Computed values

Formula & Space group & Case & Method & Remark & Result \\
\hline
InBP$_{2}$ & - & thin film exposing the (11-20) face, slab thickness of about 7 Å, indexed in the ordered cell, P atoms nearest the surface replaced with N & DFT (PBE) & - & calculated band gap 0.81 eV \\
Ta$_{3}$AlC$_{2}$ MAX phase & - & oxygen-for-carbon substitution, on 1 of 16 sublattice sites & r2SCAN meta-GGA & - & density of electronic states g(E) within roughly 0.4 eV on either side of the Fermi level 0.220 states/eV per atom \\
YScIn$_{2}$N$_{4}$ & Pmm2 & - & DFT (PBEsol) & - & modulus of rigidity (Hill average) 99.91 GPa; VRH-averaged elastic modulus E 253.1 GPa; Poisson's ratio (Hill) 0.266; longitudinal sound velocity v$_{l}$ (polycrystalline) 6.756 km s⁻¹; polycrystalline shear wave velocity 3.812 km s⁻¹; Θ$_{D}$ (elastic) 541.6 K \\
In$_{2}$Ga$_{2}$Se$_{3}$Te & P3m1 & - & PBE+D3(BJ) & doubtful & modulus of rigidity (Hill average) 12.89 GPa; VRH-averaged elastic modulus E 33.42 GPa; C$_{11}$ 58.85 GPa; C$_{12}$ 29.48 GPa; C$_{13}$ 11.00 GPa; C$_{33}$ 38.39 GPa \\
Ga$_{5}$AlAs$_{6}$ & P3m1 & neutral arsenic monovacancy (site 3 of 6), 48 atoms/cell & DFT (PBEsol) & - & calculated energy separation between the highest filled and lowest empty states 0.000 eV \\
L12 TaCo3 & Pm-3m & - & DFT (PBEsol) & - & density of electronic states g(E) within roughly 0.2 eV on either side of the Fermi level 0.968 states/eV per atom; average Fermi velocity 2.585 10⁵ m/s \\
BiSbSeTe$_{2}$ & R3m & free-standing 2D crystal, layer count 3 & r²SCAN+D3(BJ) & doubtful & electron affinity 4.38 eV \\
Ge$_{3}$CSi$_{12}$ & R3 & - & PET-MAD-S 1.6 (machine-learned potential) & - & volume per atom 17.4 Å^3/atom \\